1. interstitial-type O defect near the boundary of non-crystalline HfO2 on non-crystalline In2O3, host a-In2O3, depth from interface 1: 6.9 Å, bonded neighbors: 2 O at q = +2, 4 In at q = -2: DFT-HSE06 (remark: one site in one model; the glass itself may hold the carrier; its depth differs with its charge; this method missed its lab check) transition level above valence band of amorphous HfO2 (0/-2) 2.09 eV, transition level below conduction band of amorphous HfO2 (0/-2) 3.47 eV